DFT results

## lone Zr in HfO2, 2 nm on 1.3 nm of SiO2
HSE06 trap levels in a multiphonon trap-assisted tunnelling and Tsu-Esaki device model results
log10 gate leakage (A/cm^2): -2.94